Measurements on MgO (Fm-3m) find a refractive index of 1.736 (visible spectrum). Calculations on MgO [P63/mmc] with r²SCAN, of the electrons alone, at long wavelengths yield a refractive index of 1.732 and a refractive index anisotropy (Δn) of 0.006.
Calculations on CuBe2P2N5 [Cmc21] with r²SCAN yield an ion-clamped dielectric constant (r²SCAN) of 5.06.
With r²SCAN, we obtain for CsGe [P-43n] a magnetic moment of 0.00 μB/atom.
Calculations on SrCaSiO4 [Pnma] with HSE yield a magnetic moment of 0.00 μB/atom.
Calculations on SbPO4 [P21/m] with HSE yield a computed E_g of 5.46 eV.
Calculations on CaAlBO4(112) [Pnma] with r²SCAN yield a surface energy of 1.12 J m⁻².
With HSE, we obtain for KTlSe2 [I4/mcm] an E_form of -0.74 eV/atom.
With r²SCAN, we obtain for a neutral S vacancy defect (Vac(S)) in NaSr3SiS3 [I-43m] (S-rich) a ΔE_f of 5.09 eV.